{"formula": "BaCu₂Sb₂", "sg": "P4/nmm", "xc": "r²SCAN", "E_f [eV per atom]": -0.5}
{"formula": "Ac2O2Te", "sg": "P-3m1", "xc": "r2SCAN+rVV10", "E_f [eV per atom]": -3.2}
{"formula": "Sr3As10P4", "sg": "P21/c", "xc": "r2SCAN+rVV10", "remark": "without LO-TO splitting", "top zone-centre optical mode [cm⁻¹]": 369}
{"formula": "SiHBr", "sg": "C2/m", "xc": "r2SCAN+rVV10", "mass density [g/cc]": 2.80, "formation energy ΔE_cp relative to the most competing phases [meV per atom]": 49, "cohesive energy [eV per atom]": 3.21}